First-principles data

rhodium platinum boride (Rh5PtB6) [R32], +1% biaxial strain in the (0001) plane
functional: DFT-LDA
density of electronic states g(E) within roughly 0.4 eV on either side of the Fermi level: 0.239 states/eV per atom

hafnium zirconium niobium oxide (Hf2ZrNbO8) [Pmm2], -1.5% biaxial strain in the (001) plane
functional: DFT (PBE)
remark: doubtful
density of electronic states g(E) within roughly 0.4 eV on either side of the Fermi level: 0.266 states/eV per atom

hafnium tungsten oxide (HfWO4) [Pmn2_1]
functional: WC
density of electronic states g(E) within roughly 0.4 eV on either side of the Fermi level: 0.340 states/eV per atom

AlB5P6 [Amm2], at 1 GPa
functional: GFN1-xTB (tight binding)
density of electronic states g(E) within roughly 0.4 eV on either side of the Fermi level: 0.099 states/eV per atom